Calculations on TiIr2Ga (space group #139) (-2% uniaxial deformation along [001]) with DFT (LDA) yield an average DOS within approximately ±0.2 eV of the Fermi level of 0.255 states/eV per atom and a mean Fermi velocity ⟨v_F⟩ of 6.871 10⁵ m/s. With r²SCAN+D3(BJ), we obtain for Sc2H2FBr3 (space group #156) a formation enthalpy of -1.9 eV per atom. With DFT (r2SCAN), we obtain for Fe2Pd6Au (space group #69) (NSP calculation) (remark: doubtful: it includes the strain energy of another functional's geometry) a ΔE relative to the FM-initialized calculation of 2060 meV per Fe atom. With PBE0, we obtain for Al2SSe2 (space group #109) (uniaxial strain ∥ [110]: -3.6%, transverse dimensions constant) a computed band gap E_g of 4.1 eV. With PBEsol+DMFT, we obtain for V2Sn3Se10 (space group #164) (P = 8 GPa) a long-time d-shell moment in the paramagnet (maximum over sites) of 1.131 μ_B, a largest instantaneous d-shell magnetic moment of 2.068 μ_B and a quasiparticle mass renormalisation of 1.901. With HSE06+D3(BJ), we obtain for NbS2H (space group R3m) a formation enthalpy of -1.1 eV per atom. With optB88-vdW, we obtain for Cu2ZnSnS2Se2 (space group #1) (P1-ordered, unlike-pair fraction 50%) (remark: doubtful: it includes the strain energy of another functional's geometry) a total-energy difference E − E(ordered C2) of 3.373 meV per atom. Calculations on Ba3PbO4 (space group #38) with DFT-PBEsol yield a lowest photon energy hν with α ≥ 10 μm⁻¹ of 2.790 eV, a reflectance at 589 nm of 20.38 %, a n at 589 nm of 2.646, a k (589 nm) of 0.000, a n at 193 nm of 1.901 and a k (193 nm) of 0.778.